Computed values

Q: What does DFT-r2SCAN give for ZnRh2Y2 (space group C2/c)?
A: The permittivity at 633 nm (ε1) is 2.7 and the permittivity at 633 nm (ε2) is 20.

Task: estimate the r2SCAN+rVV10 result for In2ZnTe4 (space group P-42m).
Answer: volume 33.5 Å³/atom

Q: What does DFT-r2SCAN give for RbCOF3 (space group P2_1/c)?
A: The hole mass (along b) is 35 m_e and the hole mass (normal to the bc plane) is 45 m_e.

Task: estimate the DFT-r2SCAN result for In2Pd2Ca3 (space group Pbcm).
Answer: nearest neighbours (Pd–In) 2.72 Å, nearest neighbours (Ca–Pd) 3.02 Å and nearest neighbours (Ca–In) 3.20 Å

Task: estimate the r2SCAN+rVV10 shifted to the HSE06 gap result for Rb2Cd2BiAs (space group P4mm).
Answer: refractive index at long wavelengths 3.41, electronic permittivity 11.6, refractive index at 589 nm 3.83, birefringence at long wavelengths 0.580, birefringence at 589 nm 0.468 and onset of direct absorption at 1 per μm 0.46 eV

Task: estimate the DFT-r2SCAN result for Ag8Sb5As3S16 (space group P1).
Answer: volume 22.0 Å³/atom

Task: estimate the DFT-HSE06 result for Li2BaMgP2O8 (space group P-3).
Answer: calculated band gap 7.88 eV

Q: What does r2SCAN+rVV10 give for ScLa3Se4 (space group Cmmm)?
A: The interband ε2 (0.5 eV) is 20, the interband ε2 (0.75 eV) is 5.9, the interband ε2 (1 eV) is 3.4, the interband ε2 (1.25 eV) is 3.0, the interband ε2 (1.5 eV) is 2.6 and the interband ε2 (2 eV) is 2.1.